Calculated properties

* hexagonal lead(II) sulfide (P63mc), (0001) in-plane biaxial strain of +2%: r2SCAN-L mean electron mass 0.24 electron masses [measured: unstrained PbS (Fm-3m): electron mass 0.1 m_e]
* cubic Sn3As4 (P-43m), at p = 3 GPa: MS2 mean electron mass 0.25 electron masses
* MgZn5Se2Te4 (P3m1), +1.2% biaxial strain in the (0001) plane: GLLB-SC mean electron mass 0.13 electron masses
* rhombohedral ordered Hg0.2Mg0.8Se0.4Te0.6 (R3m): SOGGA mean electron mass 0.11 electron masses
* tetragonal Li5PSe (P4/mmm): OFR2 mean electron mass 0.48 electron masses
* cubic Sc2CdO4 (Fd-3m), at p = 4 GPa: GLLB-SC mean electron mass 0.44 electron masses
* hexagonal ScYCO (P63mc): r²SCAN mean electron mass 0.83 electron masses
* monoclinic BiScNa2Se2S2 (P2/m): v2-sregTM (remark: doubtful) mean electron mass 0.80 electron masses